Simulation summary

Compound & Symmetry & System & Method & Shear modulus μ [GPa] & Young's modulus [GPa] \\
\hline
tetragonal TlAl2PS6 & I422 & - & r2SCAN & 10 & 25 \\
Na2SiSe3 & Cmc21 & - & r2SCAN & 9.5 & 25 \\
kotulskite (PdTe) & P63/mmc & - & r2SCAN & 19 & 54 \\
tetragonal LaAgSb2 & P4/nmm & - & r2SCAN & 31 & 79 \\
CdP8Te & P2 & - & r2SCAN+rVV10 & 16 & 41 \\
BaAgPb & P-6m2 & - & r2SCAN & 20 & 50 \\
rhombohedral MgZrF6 & R-3 & - & r2SCAN & 23.9 & 42 \\
cubic Ni5Co4Se8 & F-43m & - & PBE & 31 & 84 \\
rhombohedral NaBiAl2O6 & R3 & - & r2SCAN & 89 & 226 \\
hexagonal Mo2SF & P-6m2 & - & PBE & 67 & 178 \\
cubic NiP2 & Pa-3 & - & r2SCAN & 120.7 & 288 \\
monoclinic KBeP & C2/m & - & r2SCAN+rVV10 & 17 & 43 \\
orthorhombic VW2CP & Cmcm & - & r2SCAN & 90 & 241 \\
orthorhombic FeNiAs2 & Pmma & - & r2SCAN & 60 & 152 \\
orthorhombic VRhAs & Pnma & - & r2SCAN & 87 & 223 \\
monoclinic ThCl2F2 & C2/m & - & r2SCAN+rVV10 & 15 & 40 \\
Ti3VAl2C2 & P3m1 & - & r2SCAN & 122 & 290 \\
cubic CuVO3 & Im-3 & - & PBE & 97 & 255 \\
wolframite-type GaTaO4 & - & - & r2SCAN & 95 & 250 \\
cubic CaTbMg2 & Fm-3m & - & PBE & 17 & 43 \\
tetragonal EuIr3P & I4mm & - & r2SCAN & 78 & 208 \\
tetragonal CeRu2Si2 & I4/mmm & - & r2SCAN & 84.9 & 211 \\
MgHfF6 & R-3 & - & r2SCAN & 24.8 & 44 \\
LuWO4Cl & P-1 & - & r2SCAN+rVV10 & 27 & 70 \\
hexagonal Mg2PtSi & P6_3/mmc & - & r2SCAN & 68 & 169 \\
hexagonal LiSr2Ni3 & P6_3/mmc & no spin & r2SCAN & 17 & 41 \\
hexagonal SrAlGe & P6_3/mmc & - & r2SCAN & 38 & 92 \\
rhombohedral RbTi(CO3)2 & R-3m & - & r2SCAN+rVV10 & 34 & 85 \\
hexagonal ordered ThSe1.5S0.5 & P-62m & - & r2SCAN+rVV10 & 43 & 113 \\
hexagonal Pa2CoP2 & P6_3/mmc & - & r2SCAN & 73.1 & 190 \\
GdTaN2 & P63/mmc & - & r2SCAN & 162 & 400 \\
hexagonal ScCuSi & P-62m & - & r2SCAN & 83 & 203 \\